Computed values

Within SevenNet-l3i5 (machine-learned potential), TiV2Si6 [C222] is found to have a volume of 13.2 Å³/atom.